Computed values

At the PET-MAD-S 1.6 (machine-learned potential) level, orthorhombic Ga3In2As4Sb (Imm2, orthorhombic) shows a lowest optical phonon at the zone centre (negative if imaginary) of 43.01 cm⁻¹.